* monoclinic HfO2 [P21/c], Sc on Hf's site next to interstitial F: PBE0 (remark: Sc_Hf–F_i(0) can rearrange into a lower defect; the host may rearrange around Sc_Hf–F_i(0); Sc_Hf–F_i can rearrange into a lower defect; the host may rearrange around F_i(0); F_i can rearrange into a lower defect) binding energy (> 0 is attractive) for Sc_Hf^{0} + F_i^{0} -> (Sc_Hf-F_i)^{0} 0.91 eV
* Y3Ni4B4C3(001) surface [I4/mmm], terminated by YC over B, 2 Ni, B, YC and B: r2SCAN isotropic surface stress f (tensile positive) 3.9 N/m